r²SCAN predicts that an O atom (neighbours Ga at 1.79 Å (which has 4 O), Ga at 1.91 Å (5 O), Ga at 2.19 Å (4 O); 2.47 Å from the defect) at an O vacancy holding one H (charge -1; as H on metal; the missing O was bonded to 3 Ga; nearest metals Ga at 1.7 Å, Ga at 1.9 Å, Ga at 2.2 Å, Ga at 2.7 Å and Ga at 3.2 Å) in amorphous Ga2O3 (remark: such values missed their lab check; a learned potential made the glass; metals trap two of the electrons, and in HSE06 such forms are almost never as stable as charge +1) has a quadrupole coupling C_Q of ¹⁷O of 5.43 MHz and a field-gradient asymmetry η of 0.65.

r²SCAN gives an O atom (bonded to 3 Ga; 1.99 Å from the defect) at interstitial H (charge -1; as a hydroxyl; nearest metals Ga at 2.3 Å, Ga at 2.4 Å, Ga at 2.4 Å, Ga at 2.9 Å and Ga at 3.0 Å) in amorphous Ga-Zn mixed oxide with a molar Ga-to-Zn ratio of 5:1 (remark: such values missed their lab check; a learned potential made the glass; metals trap two of the electrons, and in HSE06 such forms are almost never as stable as charge +1) a quadrupole coupling C_Q of ¹⁷O of 5.34 MHz and a field-gradient asymmetry η of 0.27.

LAK on r2SCAN geometries gives an O atom (bonded to 3 In and 1 Zn at 1.93 to 2.25 Å) in amorphous In-Ga-Zn-O (In:Ga:Zn = 3:1:2) (sample 3, generated by quenching, no defect introduced) (remark: such values missed their lab check; a learned potential made the glass) a quadrupole coupling C_Q of ¹⁷O of 2.69 MHz.

LAK on r2SCAN geometries predicts that an O atom (bonded to 2 In and 1 Ga; to 2 In, 1 Ga and 1 Zn without the defect; 1.70 Å from the defect) at interstitial H (charge +1; as a hydroxyl; nearest metals Ga at 2.3 Å, Ga at 2.5 Å, Zn at 2.7 Å, Ga at 3.3 Å and In at 3.3 Å) in amorphous In-Ga-Zn-O (In:Ga:Zn = 2:1:2) (remark: such values missed their lab check; a learned potential made the glass; includes a lasting rearrangement of the glass) has a quadrupole coupling C_Q of ¹⁷O of -2.58 MHz.

LAK on r2SCAN geometries gives an O atom (bonded to 1 In and 2 Ga; to 2 In and 2 Ga without the defect; 3.25 Å from the defect) at an O vacancy (charge +2; the missing O was bonded to 1 In, 1 Ga and 2 Zn; nearest metals Zn at 1.8 Å, Zn at 1.8 Å, Ga at 2.7 Å, In at 3.0 Å and Zn at 3.0 Å) in a-InGaZnO4 (cooling rate 3 K/ps) (remark: such values missed their lab check; a learned potential made the glass; includes a lasting rearrangement of the glass) a quadrupole coupling C_Q of ¹⁷O of -4.40 MHz.

r²SCAN gives an O atom (bonded to 2 In and 1 Ga at 1.88 to 2.14 Å) in amorphous In-Ga mixed oxide with a molar In-to-Ga ratio of 2:1 (sample 2, generated by quenching, no defect introduced) (remark: such values missed their lab check; a learned potential made the glass) a quadrupole coupling C_Q of ¹⁷O of 5.98 MHz and a field-gradient asymmetry η of 0.28.

LAK on r2SCAN geometries predicts that an O atom (bonded to 2 In and 1 Ga at 1.83 to 2.21 Å) in amorphous In-Ga oxide (In:Ga = 1:1) (defect-free, quenched sample 3) (remark: such values missed their lab check; a learned potential made the glass) has a quadrupole coupling C_Q of ¹⁷O of 4.19 MHz.

LAK on r2SCAN geometries predicts that an O atom (bonded to 3 In at 2.23 to 2.25 Å) in In2O3 with an amorphous structure (sample 4, generated by quenching, no defect introduced) (remark: such values missed their lab check; a learned potential made the glass) has a quadrupole coupling C_Q of ¹⁷O of 2.72 MHz.

HSE06 on r2SCAN geometries predicts that an O atom (bonded to 2 Ga and 1 Zn; 3.36 Å from the defect) at interstitial H (charge +1; as a hydroxyl; nearest metals Zn at 2.2 Å, Zn at 2.4 Å, Ga at 2.4 Å, Zn at 2.5 Å and Zn at 2.5 Å) in amorphous In-Ga-Zn-O (In:Ga:Zn = 1:3:2) (remark: such values missed their lab check; a learned potential made the glass) has a quadrupole coupling C_Q of ¹⁷O of 4.64 MHz.

r²SCAN predicts that an O atom (bonded to 3 In; 3.17 Å from the defect) at an O vacancy (charge 0; the missing O was bonded to 3 In and 1 Ga; nearest metals Ga at 1.5 Å, In at 1.8 Å, In at 2.4 Å, In at 3.3 Å and Ga at 3.3 Å) in amorphous In-Ga mixed oxide with a molar In-to-Ga ratio of 3:1 (remark: such values missed their lab check; a learned potential made the glass) has a quadrupole coupling C_Q of ¹⁷O of 5.47 MHz and a field-gradient asymmetry η of 0.21.

HSE06 on r2SCAN geometries gives an O atom (bonded to 2 In and 1 Ga; 3.75 Å from the defect) at interstitial H (charge +1; as a hydroxyl; nearest metals Zn at 2.5 Å, Zn at 2.5 Å, In at 2.7 Å, Zn at 2.7 Å and In at 3.0 Å) in amorphous In-Ga-Zn oxide (In:Ga:Zn = 2:1:3) (remark: such values missed their lab check; a learned potential made the glass) a quadrupole coupling C_Q of ¹⁷O of 4.40 MHz.

r²SCAN gives an O atom (bonded to 3 In and 1 Zn at 2.01 to 2.27 Å) in amorphous In-Ga-Zn-O (In:Ga:Zn = 3:1:1) (sample 2, generated by quenching, no defect introduced) (remark: such values missed their lab check; a learned potential made the glass) a quadrupole coupling C_Q of ¹⁷O of -1.50 MHz and a field-gradient asymmetry η of 0.43.

r²SCAN gives an O atom (bonded to 1 In, 1 Ga and 1 Zn; 3.65 Å from the defect) at interstitial H (charge -1; as H on metal; nearest metals In at 1.8 Å, In at 2.0 Å, In at 2.9 Å, Zn at 3.0 Å and Zn at 3.0 Å) in amorphous In-Ga-Zn-O (In:Ga:Zn = 1:1:2) (remark: such values missed their lab check; a learned potential made the glass; usually not the lowest form at this charge; includes a lasting rearrangement of the glass) a quadrupole coupling C_Q of ¹⁷O of 4.40 MHz and a field-gradient asymmetry η of 0.58.

r²SCAN gives an O atom (bonded to 1 In and 2 Ga; 2.80 Å from the defect) at an O vacancy (charge +2; the missing O was bonded to 1 In and 2 Ga; nearest metals Ga at 2.1 Å, Ga at 2.3 Å, Ga at 2.5 Å, In at 2.9 Å and Ga at 2.9 Å) in amorphous In-Ga-Zn-O (In:Ga:Zn = 1:4:1) (remark: such values missed their lab check; a learned potential made the glass) a quadrupole coupling C_Q of ¹⁷O of 5.06 MHz and a field-gradient asymmetry η of 0.39.

LAK on r2SCAN geometries gives an O atom (bonded to 2 Ga and 1 Zn; 2.89 Å from the defect) at an O vacancy holding two H (charge +2; as one H on metal and a hydroxyl; the missing O was bonded to 1 Ga and 3 Zn; nearest metals Zn at 1.8 Å, Zn at 1.9 Å, Zn at 2.1 Å, Ga at 2.4 Å and In at 3.4 Å) in amorphous In-Ga-Zn-O (In:Ga:Zn = 1:2:1) (remark: such values missed their lab check; a learned potential made the glass) a quadrupole coupling C_Q of ¹⁷O of 5.01 MHz.

LAK on r2SCAN geometries predicts that an O atom (bonded to 1 Ga and 2 Zn; 2.90 Å from the defect) at interstitial H (charge -1; as H on metal; nearest metals In at 2.0 Å, In at 2.1 Å, In at 2.3 Å, Zn at 2.8 Å and Ga at 3.4 Å) in amorphous In-Ga-Zn-O (In:Ga:Zn = 5:1:3) (remark: such values missed their lab check; a learned potential made the glass; usually not the lowest form at this charge) has a quadrupole coupling C_Q of ¹⁷O of 4.48 MHz.